With ωB97M-V//ωB97X-D3(BJ), we obtain for gaseous ClO3 (name: chlorine trioxide) a O 2p share of the orbital emptied by vertical ionization of 68 %, a Cl 3p share of the orbital emptied by vertical ionization of 15 %, a Cl 3s share of the orbital emptied by vertical ionization of 10 %, a share of the orbital emptied by vertical ionization that lies outside the free atoms' occupied shells of 7 % and a root-mean-square radius of the orbital emptied by vertical ionization of 1.5 Å.